DFT (PBEsol) gives trigonal LiPd2Ni9 in P-3m1, no. 164 (in the LiPd2Cu9 lattice) (remark: without LO-TO splitting) a top zone-centre optical mode of 410 1/cm.